cotunnite (PbCl2) (Pnma, no. 62), (100)-oriented surface, d_slab = 15.1 Å; optB86b-vdW; valence band maximum below the vacuum level: 5.84 eV
Zr3C2 (R3m, no. 160), Si dopant on a C site (site 1 of 2), dopant: Si, 7.14%; PBE; cell length a: 3.383 Å; unit-cell edge length c: 24.46 Å; average distance from the dopant site to its 6 nearest neighbors: 2.549 Å; relative change in volume per atom: 2.329 %
wurtzite InAs, (10-10)-oriented surface, d_slab = 3.7 Å; PBEsol+D3; CBM depth below vacuum: 3.46 eV [lab value: InAs (zincblende, F-43m): electron affinity 4.92 eV (298 K)]
HfTaS2Se2 (P2/m, no. 10), free-standing 2D crystal, number of layers: 2; PBE+D3(BJ); mean density of states in a window of roughly ±0.2 eV centred on E_F: 0.359 states/eV per atom
Ru3Pt (Imm2), (100) surface, 8.1 Å film; PBEsol; work function: 4.85 eV
CdZnSeTe (Pmm2, no. 25), Bi dopant on a Se site, dopant: Bi, 25%; PBE; calculated E_gap (HOMO-LUMO): 0.000 eV
alpha-WSi2, Ta dopant on a W site, -0.5% biaxial strain in the (001) plane, 1/9 doping; MACE-MPA-0 (machine-learned potential); substitution energy: -0.14 eV
P2-NaCoO2, (11-20)-oriented surface, d_slab = 7.3 Å; PET-OMat-S (machine-learned potential); E_surf: 1.04 J m⁻²